First-principles data

[RPBE] a Si dangling bond (backed by three N) near the interface of Si3N4 on the polar faces of Al0.25Ga0.75N, 1.0 Å into the amorphous Si3N4 from interface 2, the N face, (000-1), of Al0.25Ga0.75N against Si3N4, total charge 0, reaction: Si• + HF → Si-F + H (remark: one path at one site in one model; the released atom ends up bonded, not free; not checked against measurements): ΔE of reaction, isolated reactants to isolated products = -0.21 eV